Computed values

SSi₃O₈ (No. 5) by DFT-PBE → average electron effective mass 1.60 m₀
TaHf₂ScO₈ (No. 82), +1% isotropic strain within the (001) plane by rSCAN → average electron effective mass 1.75 m₀
ZnSe₂O₅ (No. 15) by PBE+D3(BJ) → average electron effective mass 0.82 m₀
Zn2SeTe (P3m1), -1% biaxial strain in the (10-10) plane by DFT (LDA) (remark: doubtful: the gap is so narrow that the bands may be inverted) → average electron effective mass 0.06 m₀